am-In2O3, O atom (bonded to 3 In; 2.95 Å from the defect) at an O vacancy (charge 0; the missing O was bonded to 3 In; nearest metals In at 1.5 Å, In at 2.0 Å, In at 2.3 Å, In at 3.4 Å and In at 3.6 Å) / r²SCAN (remark: not checked against measurements; a learned potential made the glass; it may ionize in a larger cell; with the core hole its sign may differ) / initial-state O 1s binding-energy shift (relative to its element's mean in the defect-free film) -0.05 eV / initial-state O 1s binding-energy shift (relative to the same atom without the defect) 0.09 eV
baddeleyite (O2Zr), interstitial O complexed with a H interstitial defect, charge 0, spin 1/2, about C1 symmetry, nucleus: Zr with 8 O at 2.10 to 2.40 Å, 2.21 Å from the atom with the most spin / PBEsol on HSE06 geometries (remark: this charge is never the stable one; the isotropic part lacks core polarization) / axial ⁹¹Zr hyperfine coupling b (A∥ = a + 2b) 0.44 MHz
α-cristobalite SiO2(101) surface with a single-silanol density of 4.9 nm⁻², reaction O-SiMe2(NMe2)* + H2O → O-SiMe2(OH)* + HNMe2 (co-reactant's ligand exchange; following O-H* + SiMe2(NMe2)2 → O-SiMe2(NMe2)* + HNMe2; the grafted Si is bonded to one O of the surface), 1.63 nm² cell / HSE06-D3(BJ)//r2SCAN+rVV10 (remark: not checked against measurements) / adsorption energy before reaction (negative if bound) -0.75 eV / reaction energy (from the separated reactants to the separated products) -0.14 eV / reaction energy (from the separated reactants to the separated products, at the best site found) -0.43 eV / reaction energy (from the separated reactants to the adsorbed products, before desorption) -0.39 eV / desorption energy of the gaseous product 0.25 eV
In-Ga-Zn oxide (amorphous, 10:1:1 metal atomic ratio), O atom (bonded to 4 In at 2.17 to 2.27 Å), defect-free, quenched sample 4 / r2SCAN with semicore states (remark: such values missed their lab check; a learned potential made the glass) / quadrupole coupling C_Q of ¹⁷O 2.94 MHz
AlClI2 adsorbed at the Al-terminated γ-TiAl(110) surface / detailed balance with unit sticking on optB88-vdW//rev-vdW-DF2 (remark: the same calculation in rev-vdW-DF2 missed its lab check on binding energies) / log10 of the desorption rate constant in s⁻¹ (200 °C) -5.3 / log10 of the desorption rate constant in s⁻¹ (300 °C) -1.4 / log10 of the desorption rate constant in s⁻¹ (400 °C) 1.4
Mo(110), with half a layer of O in threefold hollows (2×1), surface Mo atom (bonded to H, O and 10 Mo; 1.1 Å below the adsorbate-free surface's top heavy atom) beside intact adsorbed SiH3(NiPr2), coverage 0.89 per nm² / r2SCAN ΔSCF on r2SCAN+rVV10 geometries (remark: its lab check passed, but had no case like this; at best metastable, as a reacted form is lower) / core-level Mo 3d5/2 binding energy (from the Fermi level, calibrated to one measured line) 228.03 eV / core-level Mo 3d5/2 binding-energy shift (relative to the substrate's own line) 0.13 eV / initial-state part of the Mo 3d5/2 shift (relative to the substrate's own line) 0.26 eV / final-state (screening) part of the Mo 3d5/2 shift (relative to the substrate's own line) -0.13 eV
hydrogenated amorphous SiCN with 21 atomic percent hydrogen (simulated as Si46N32C26H28), reaction Si-C + NH3 → Si-NH2 + H-C of one molecule with one Si-C bond, at one 1.91 Å bond picked for a low product, with the attacked Si bonded to 2 N and 2 C, and the leaving C to 1 H and 3 Si at angles of 84°, 114° and 122° to the bond / r2SCAN+rVV10 (remark: this method missed its lab check on reaction energies; the glass is a bond-switching model; this glass's gap and easiest reactions may be those of defects) / free energy of reaction (each gas at 1 bar, 25 °C) -0.46 eV / free energy of reaction (each gas at 1 bar, 400 °C) 0.22 eV / free energy of reaction (each gas at 1 bar, 900 °C) 1.10 eV
gaseous CFCl, name: chlorofluoromethylene / PBE0-D3(BJ)//ωB97X-D3(BJ) / vertical ionization energy 10.78 eV / adiabatic ionization energy 9.90 eV
bare W(110), Mo(CO)6 adsorbed on a full inhibitor layer of butyltrihydroxysilane (bound by Si(nBu)(OH)3 → SiC4H11O3* + ½ H2; 5.4 per nm²), 1.48 nm² cell / rev-vdW-DF2//r2SCAN+rVV10 (remark: not checked against measurements) / molecular adsorption energy (negative if bound) -0.35 eV
reaction Al(Me-amd)I* → Al(Me-amd)* + I* on Al-terminated θ-CuAl2(001), Me-amd: N,N'-dimethylacetamidinate / optB88-vdW//rev-vdW-DF2 (remark: this method puts whole depositions too far uphill) / reaction energy (each species adsorbed separately) 0.38 eV
Cl⁻ formation from gaseous SiClBr2I by electron-induced ion-pair dissociation, leaving SiBr2I⁺ / CCSD(T)//ωB97X-D3(BJ) (remark: not checked against measurements) / thermochemical threshold energy at 0 K 8.33 eV
cubic TeZn, Co-for-Zn substitution, with the pure elements as reservoirs / rev-vdW-DF2 with HSE06 band edges (remark: not checked against measurements) / formation energy with Fermi level in mid gap 1.55 eV / most stable charge with Fermi level in mid gap 0.00 e
Ni(acac)2 adsorbed on Al/Ni-terminated NiAl(110) precovered with 1.2 acac per nm², 1.64 nm² cell, acac: acetylacetonate / rev-vdW-DF2 / shortest bond from adsorbate Ni to surface Ni 2.57 Å / shortest bond from adsorbate Ni to surface Al 2.67 Å / shortest bond from adsorbate O to surface Al 1.88 Å / longest C-C bond length within the adsorbate 1.51 Å / longest Ni-O bond length within the adsorbate 2.05 Å / longest C-O bond length within the adsorbate 1.32 Å
the gas-phase dissociation GeCp2 → GeCp + Cp / r2SCAN-D4//ωB97X-D3(BJ) (remark: not checked against measurements) / bond dissociation energy at 0 K 2.63 eV
t-phase Hf0.5Zr0.5O2 (P42/nmc) with 6.25% Eu (cation-site basis) and 1.56% compensating O vacancies (O-site basis), stress-free, one quasi-random Hf15Zr15Eu2O63 cell / DFT-LDA (remark: not checked against measurements) / mean optical permittivity 5.34
gas-phase electron-impact dissociative ionization SnH3I + e⁻ → I⁺ + SnH3 + 2e⁻ / ωB97M-V//ωB97X-D3(BJ) (remark: not checked against measurements) / thermochemical threshold energy at 0 K 13.01 eV